DFT results

formula; space group; system; experiment; method; remark; result
Er2CF2; P-3m1; -; -; GGA-PBEsol; -; largest local spin magnetic moment μ_spin 2.729 Bohr magnetons
NaTbSe2; R-3m; ε_biax = -3% in the (11-20) plane; -; EV93; -; largest local spin magnetic moment μ_spin 5.743 Bohr magnetons
Mg4MnCd3S4Te4; Cm; uniaxially strained by +4.5% along [010], zero transverse strain; -; HSE06 hybrid DFT; -; largest local spin magnetic moment μ_spin 4.527 Bohr magnetons
PbVO3; P21/m; ferromagnetic order; -; PBEsol+SOC; -; "largest local spin magnetic moment μ_spin 0.976 Bohr magnetons; maximum absolute site-resolved orbital moment m_orb 0.020 Bohr magnetons"
GdCdAsO; P4/nmm; -; -; HSE06 hybrid DFT; -; largest local spin magnetic moment μ_spin 6.851 Bohr magnetons
PrTeCl; P4/nmm; -; -; LC-ωPBE; -; largest local spin magnetic moment μ_spin 1.895 Bohr magnetons
KIn2TiCl6; R3; uniaxially strained by -3% along [1-100], zero transverse strain; -; HSE06 hybrid DFT; -; largest local spin magnetic moment μ_spin 0.886 Bohr magnetons
BaSrCrNbO6; F-43m; spins ferromagnetic; -; DFT-LDA; -; largest local spin magnetic moment μ_spin 2.474 Bohr magnetons
Mg4CuO5; I4/m; -; -; HSE06 hybrid DFT; -; largest local spin magnetic moment μ_spin 0.771 Bohr magnetons
NaFeCr2O8; C2/m; -; -; GGA-PBEsol; -; largest local spin magnetic moment μ_spin 3.829 Bohr magnetons
SrLa2FeO5; I4/mcm; -; -; PBE+U; -; largest local spin magnetic moment μ_spin 3.660 Bohr magnetons
CrNiF6; R-3; -; -; r2SCAN+rVV10; -; largest local spin magnetic moment μ_spin 1.826 Bohr magnetons
CrTlF6; R-3; same cell size and shape as MoTlF6; -; HSE06 hybrid DFT; -; largest local spin magnetic moment μ_spin 1.038 Bohr magnetons
tetragonal copper nitroprusside (FeCuC5N6O); -; -; -; PBEsol+U; -; largest local spin magnetic moment μ_spin 0.726 Bohr magnetons
AgFe2SbTe4; Aem2; -; -; HSE06 hybrid DFT; not the ground state; largest local spin magnetic moment μ_spin 3.590 Bohr magnetons
Mn6S4SeTe; Cm; same cell size and shape as Cd6S4SeTe; -; HSE06 hybrid DFT; -; largest local spin magnetic moment μ_spin 4.668 Bohr magnetons
FrCrS2; R-3m; up-up-down-down spin configuration; -; GGA-PBEsol; -; "largest local spin magnetic moment μ_spin 2.640 Bohr magnetons; magnetic energy difference ΔE vs. the FM-start calculation 64.43 meV per Cr atom"
Fe6Sc2N; P4/mmm; same cell size and shape as Fe6Ga2N; -; HSE06 hybrid DFT; -; largest local spin magnetic moment μ_spin 2.513 Bohr magnetons
SmSF; P4/nmm; at 4 GPa; -; HSE06 hybrid DFT; -; largest local spin magnetic moment μ_spin 4.919 Bohr magnetons
C12H14MnN4O14; P-1; -; -; PBE0-1/3; -; largest local spin magnetic moment μ_spin 4.533 Bohr magnetons
ErSeBr; Pmmn; -; -; PBE0-1/3; not the ground state; largest local spin magnetic moment μ_spin 3.005 Bohr magnetons
alpha-MnSO4; -; -3.6% biaxial strain parallel to (001), zero out-of-plane strain; unstrained MnSO4 (orthorhombic, Cmcm): ordered moment = 4.8 μB (for Mn, 4.2 K); r2SCAN meta-GGA; -; "largest local spin magnetic moment μ_spin 4.197 Bohr magnetons; strain energy per atom 19.62 meV atom⁻¹; half-trace of the in-plane stress tensor (compression negative) -7.780 GPa"
Cs2PuO2Br4; C2/m; -; -; GGA-PBEsol; -; largest local spin magnetic moment μ_spin 2.351 Bohr magnetons
Fe3As2O8; P-1; -2% biaxial strain in the (001) plane; -; r2SCAN meta-GGA; -; "largest local spin magnetic moment μ_spin 3.469 Bohr magnetons; strain energy per atom 5.559 meV atom⁻¹; half-trace of the in-plane stress tensor (compression negative) -3.406 GPa"